DFT results

HSE run on rutile SnO2 (space group P42/mnm), N on O's site next to Zn on Sn's site, charge -2, spin 1/2, about C2v symmetry, nucleus: Sn with 6 O at 2.02 to 2.07 Å, 4.72 Å from the atom with the most spin (remark: the isotropic part lacks core polarization) finished: ¹¹⁹Sn isotropic hyperfine parameter = 41.5 MHz, ¹¹⁹Sn dipolar hyperfine coupling T (A∥ = a_iso + 2T) = 0.85 MHz